| formula | case | functional | remark | segregation energy from substitutional solution in bulk tungsten (negative when the solute is bound) [eV] |
|---|---|---|---|---|
| bcc W Σ11 (113)[1-10] symmetric tilt grain boundary containing Si | solute swapped for a W atom 2.2 Å from the plane of the boundary, one per 1.00 nm² of boundary area | DFT-r2SCAN | this method missed its lab check | -0.77 |